the ScPtGa(010) surface (Pnma) (8.7 Å film) was studied in r2SCAN+SOC, where its electronic density of states near the Fermi level (within about 0.2 eV) equals 0.493 states/eV per atom. Within r2SCAN meta-GGA, the neutral point defect V_Ag (next to 2 Ag, 2 Au and 8 Pd) in Pd4Au2Ag (P1) (28-atom cell) is found to have an electronic density of states near the Fermi level (within about 0.4 eV) of 1.050 states/eV per atom. Within PET-OMAD-S (machine-learned potential), TiIr5 (Cmmm) is found to have a V/N of 14.0 Å3/atom. Within HSE06 hybrid DFT, the point defect Cd_Au in CsAuNH3 (C2/c) (1 in 8) (remark: doubtful) is found to have a computed largest gap near E_F of 0.428 eV, a net spin magnetisation per cell of 0.500 Bohr magnetons and a maximum site-projected spin moment of 0.026 Bohr magnetons.